When orthorhombic TaTiCo<sub>2</sub> intermetallic (Pmmm) (m/n superlattice, m = 3, n = 3) is calculated with DFT (PBEsol) (remark: doubtful), the mean interatomic distance between tantalum and its 8 nearest neighbouring atoms is 2.624 Å.